Within r²SCAN+rVV10, Pm-3m SrMg(110) grown on P6_3/mmc Ti2AlN(0001), lattice match 2 is found to have a W_sep of 2.23 J/m2, a shortest distance across the interface of 2.82 Å and a Φ(film) − Φ(substrate) of -1.88 eV.
Within r²SCAN+rVV10, Pm-3m TbMg(100) grown on F-43m beryllium sulfide (110) (remark: this method failed a lab check: work of separation) is found to have a W_sep of 1.19 J/m2.
Im-3m Ta(110) on Pnma GeS(100), fit 2 was studied in r²SCAN+rVV10, where its shortest distance across the interface equals 2.39 Å and its dipole potential step across the interface equals 0.643 eV.
Within r²SCAN+rVV10, P-6m2 molybdenum phosphide (0001) grown on Fm-3m Co2FeAl(100) is found to have a W_sep of 5.47 J/m2, a shortest distance across the interface of 2.35 Å and a Φ(film) − Φ(substrate) of -0.0381 eV.